Compound & Space group & System & Method & Result \\
\hline
Y$_2$Sc$_2$BBr$_5$ & C2/m & neutral Sc$_\text{Y}$, periodic cell with 30 atoms & DFT-HSE06 & density of states within about 0.4 eV of the Fermi energy 0.308 states/eV per atom \\
Ba3InSb2O9 & P-3m1 & neutral Sb vacancy, 45-atom cell & mBEEF & density of states within about 0.4 eV of the Fermi energy 0.574 states/eV per atom \\
titanium molybdenum nitride (TiMoN$_2$) & P6$_3$/mmc & neutral Ti$_\text{Mo}$, periodic cell with 32 atoms & DFT-PBEsol & density of states within about 0.4 eV of the Fermi energy 0.416 states/eV per atom \\
Sn$_4$Si$_4$C$_5$Ge$_3$ & P1 & Fe$_\text{Si}$ (site 2 of 4), site fraction 1/8 & DFT-r2SCAN & density of states within about 0.4 eV of the Fermi energy 0.121 states/eV per atom; spin polarization P close to the Fermi level 6.74 %; largest atomic spin magnetic moment 2.247 Bohr magnetons \\